DFT results

Calculations on high-temperature Ru₂Ge₃ (+1.5% (001) biaxial strain, out-of-plane dimension fixed) with SevenNet-0 (machine-learned potential) yield an energy relative to the unstrained cell of 7.088 meV/atom and a mean in-plane stress, positive in tension of 4.632 GPa.